Simulation summary

r2SCAN+rVV10 run on Ba2MnS4 (barium manganese sulfide) in No. 62 finished: manganese site moment = 2.71 Bohr magnetons
r2SCAN meta-GGA run on intermetallic VMoCo6 in No. 123 finished: Vzz at the V nucleus = -0.14 ×10²¹ V/m², (Vxx − Vyy)/Vzz at the V site = 0.00, V NQCC (absolute value) = 0.179 MHz, highest-frequency V NQR line = 0.038 MHz, Vzz at the Mo nucleus = 0.17 ×10²¹ V/m², (Vxx − Vyy)/Vzz at the Mo site = 0.00
r2SCAN meta-GGA run on CsCl-type CoBe finished: rigidity modulus = 119 GPa, Young's modulus of elasticity = 299 GPa, Poisson coefficient = 0.26, D_calc = 6.62 g cm⁻³, bulk modulus = 208 GPa, universal anisotropy = 0.74 [lab value: density = 6.307 g/cm³ (X-ray density)]
r2SCAN+rVV10 run on Li3 S2 Se2 V1 in No. 35 finished: a-axis electron effective mass = 2.5 m₀, effective mass of electrons along the crystallographic c axis = 2.5 m₀, effective electron mass in the b direction = 2.6 m₀
r2SCAN+U run on RbPb2NpBr8 (rubidium lead neptunium bromide) in No. 10 finished: first-neighbor distance r(Np–Br) = 2.90 Å, first-neighbor distance r(Pb–Br) = 2.96 Å, first-neighbor distance r(Rb–Br) = 3.33 Å
r2SCAN meta-GGA run on intermetallic Sr3Pd7Au2 in No. 166 finished: mean imaginary part of the interband dielectric function from 800 to 2500 nm = 30
r2SCAN meta-GGA run on Pd3Ge in Immm finished: ρ × λ (worst axis) = 10.8 ×10⁻¹⁶ Ω m²
r2SCAN+rVV10 run on C22H36N6NiO2S4 in No. 2 finished: average volume per atom = 9 Å³ per atom
r2SCAN meta-GGA run on intermetallic TiCuZn2 in No. 216 finished: ⟨V_Bader⟩(Ti) = 10.6 Å^3, ⟨V_Bader⟩(Cu) = 15.1 Å^3, ⟨V_Bader⟩(Zn) = 14.4 Å^3
HSE06 hybrid DFT run on Ba2 N1 P1 Zn1 in No. 11 finished: theoretical Eg = 1.4 eV
r2SCAN meta-GGA run on Sc4SiTe in C2/c finished: 3d-projected electron count per Sc site in the occupied bands = 2.0, centroid of the occupied Sc 3d PDOS (EF = 0) = -1.46 eV, 3p-projected electron count per Si site in the occupied bands = 3.2, centroid of the occupied Si 3p PDOS (EF = 0) = -2.93 eV, 5s-projected electron count per Te site in the occupied bands = 1.7, centroid of the occupied Te 5s PDOS (EF = 0) = -12.81 eV
r2SCAN+U run on RaV(PO4)2 in C2/m finished: m*h,b = 3.4 m₀, mh at 4° to [100] = 41 m₀
HSE06 hybrid DFT run on RbPSe3 in P3121 finished: theoretical smallest valence-to-conduction band separation at the same k-point = 1.92 eV, theoretical E_gap with SO coupling = 1.90 eV
r2SCAN+U+rVV10 shifted to the HSE06 gap run on RbCaMnCl6 (rubidium calcium manganese chloride) in No. 5 finished: RI (long-wavelength limit) = 1.72, optical dielectric constant = 2.96, refractive index at 589 nm = 1.73, Δn (long-wavelength limit) = 0.157, Δn at 589 nm = 0.279, lowest photon energy with direct absorption coefficient α_dir ≥ 1 μm⁻¹ = 1.99 eV
r2SCAN+U run on HgCrNpO6 in C2/c finished: magnetic moment = 0.3 μ_B/atom
r2SCAN+rVV10 run on PbZnIn2Br6 in R-3 finished: occupied In 5s band center relative to the valence band maximum = -2.11 eV, 5p-projected electron count per In site in the occupied bands = 0.8, 4p-projected electron count per Br site in the occupied bands = 5.5, occupied Br 4p band center relative to the valence band maximum = -2.20 eV